Computed values

r2SCAN gives the (100) facet of zirconium titanium nitride (ZrTi2N) (space group Cmmm) (top layer ZrTi2N, then ZrTi2N) an outward displacement of the outermost Ti atoms relative to the slab centre of -0.05 Å, an outward displacement of the outermost N atoms relative to the slab centre of 0.10 Å and an outward displacement of the outermost Zr atoms relative to the slab centre of -0.10 Å. r2SCAN+rVV10 gives the (10-1) facet of PbSe2 (lead diselenide) (space group C2/m) (top layer Se, then Se and Pb) an outward displacement of the outermost Se atoms relative to the slab centre of 0.11 Å. r2SCAN predicts that the (011) facet of barium silver vanadium sulfide (BaAg2VS4) (space group I222) (top layer half a plane of Ba, then S) has an outward displacement of the outermost Ba atoms relative to the slab centre of -0.45 Å. r2SCAN gives the (10-10) facet of iron aluminum boride (Fe6Al2B) (space group P-62m) (top layer Fe, then Al) an outward displacement of the outermost Fe atoms relative to the slab centre of -0.10 Å. r2SCAN+rVV10 predicts that α-lanthanum sesquisulfide(101) (top layer La (out of LaS), then S (out of LaS) and S) has an outward displacement of the outermost La atoms relative to the slab centre of -0.47 Å. r2SCAN+U predicts that the (010) facet of calcium cobalt tungsten oxide (Ca2CoWO6) (space group P21/c) (top layer O, then O) has an outward displacement of the outermost O atoms relative to the slab centre of -0.09 Å. r2SCAN predicts that the (10-11) surface of Nb5Si3B (space group P63/mcm) (ending in half a plane of Nb2B over NbSi) has an outward displacement of the outermost Nb atoms relative to the slab centre of -0.29 Å and an outward displacement of the outermost B atoms relative to the slab centre of 0.04 Å. r2SCAN gives the (130) surface of Nb3SiC (space group Cmcm) (ending in Si over Nb) an outward displacement of the outermost Si atoms relative to the slab centre of 0.06 Å. r2SCAN predicts that the (100) facet of LaNiC2 (lanthanum nickel carbide) (space group Amm2) (top layer half a plane of La, then NiC2) has an outward displacement of the outermost La atoms relative to the slab centre of -0.33 Å. r2SCAN gives triclinic tungsten(VI) oxide(001) (top layer O, then WO2) an outward displacement of the outermost O atoms relative to the slab centre of 0.18 Å. r2SCAN predicts that beta-bismuth niobate(001) (top layer O, then Bi) has an outward displacement of the outermost O atoms relative to the slab centre of 0.05 Å. r2SCAN gives the (201) facet of Sc-Au-Ga compound Sc2AuGa2 (space group P4/mbm) (top layer Ga, then Sc) an outward displacement of the outermost Ga atoms relative to the slab centre of 0.04 Å. r2SCAN predicts that the (010) surface of Ca3Al2N4 (space group P21/c) (ending in N over CaAl) has an outward displacement of the outermost N atoms relative to the slab centre of -0.40 Å. r2SCAN predicts that the (10-11) facet of scandium zirconium nitride (ScZr2N3) (space group P-3m1) (top layer half a plane of Sc, then N) has an outward displacement of the outermost Sc atoms relative to the slab centre of -0.13 Å. r2SCAN gives the (101) surface of KNaGdNbO5 (space group P4/nmm) (ending in half a plane of Na over 2 O) an outward displacement of the outermost Na atoms relative to the slab centre of -0.17 Å. r2SCAN gives the (100) surface of Al2SiO4F2 (space group Pnma) (ending in half a plane of O2F4 over 2 Al) an outward displacement of the outermost O atoms relative to the slab centre of -0.10 Å. r2SCAN predicts that the (101) surface of D023 TiAl3 (space group I4/mmm) (ending in half a plane of Al over Al, Al and Ti) has an outward displacement of the outermost Al atoms relative to the slab centre of 0.05 Å. r2SCAN predicts that the (001) facet of Co-Ga compound Co3Ga (space group Pmmn) (top layer CoGa, then 2 Co) has an outward displacement of the outermost Co atoms relative to the slab centre of -0.21 Å and an outward displacement of the outermost Ga atoms relative to the slab centre of 0.09 Å. r2SCAN gives the (001) facet of Sr-Sn compound Sr2Sn (space group Pnma) (top layer Sr, then Sn) an outward displacement of the outermost Sr atoms relative to the slab centre of -0.21 Å. r2SCAN gives the (100) facet of niobium cobalt boride (NbCoB2) (space group Pnma) (top layer half a plane of Co, then Nb, B, B, B, B, Nb, 2 Co and Nb) an outward displacement of the outermost Co atoms relative to the slab centre of -0.02 Å. r2SCAN gives the (001) facet of Pt-Zn-Al compound Pt4Zn3Al (space group I4/mmm) (top layer half a plane of Zn, then 2 Pt) an outward displacement of the outermost Zn atoms relative to the slab centre of -0.29 Å. r2SCAN predicts that the (001) surface of Cu2Sb-type MnAlGe (space group P4/nmm) (ending in Al over Ge) has an outward displacement of the outermost Al atoms relative to the slab centre of 0.14 Å. r2SCAN gives the (010) facet of yttrium vanadium boride (YVB4) (space group Pbam) (top layer 2 B, then Y) an outward displacement of the outermost B atoms relative to the slab centre of -0.13 Å. r2SCAN predicts that the (001) facet of Ba-Pd-Sn compound BaPdSn (space group P21/c) (top layer BaSn, then Pd) has an outward displacement of the outermost Ba atoms relative to the slab centre of -0.02 Å and an outward displacement of the outermost Sn atoms relative to the slab centre of 0.00 Å.